Compound & Symmetry & Theory & Result \\
\hline
NbRuRh2H & No. 123 & HSE & theoretical band gap Eg 0.00 eV \\
C16H14Ag2CuN6 & No. 15 & r2SCAN+rVV10 & magnetization M 0.03 Bohr magnetons per atom \\